r²SCAN gives BeZn4S3Se2 (space group R3m) a hole mass (harmonic mean over directions) of 0.431 m_e.